[DFT-PBEsol] Zn3CdSe8 in R-3: polycrystalline longitudinal sound velocity = 4.078 km s⁻¹, transverse elastic wave velocity in the polycrystal = 2.093 km s⁻¹, Debye temperature from elastic constants = 252.3 K
[PET-OMat-S (machine-learned potential)] HfIrCoAl in F-43m: polycrystalline longitudinal sound velocity = 4.652 km s⁻¹, transverse elastic wave velocity in the polycrystal = 2.258 km s⁻¹, Debye temperature from elastic constants = 306.5 K
[DFT-PBEsol] Cr5Co in Cmmm (remark: doubtful): polycrystalline longitudinal sound velocity = 7.208 km s⁻¹, transverse elastic wave velocity in the polycrystal = 3.988 km s⁻¹, Debye temperature from elastic constants = 592.4 K
[PET-OMAD-S (machine-learned potential)] NaSr4B3N6 in Im-3m: polycrystalline longitudinal sound velocity = 5.779 km s⁻¹, transverse elastic wave velocity in the polycrystal = 3.317 km s⁻¹, Debye temperature from elastic constants = 444.7 K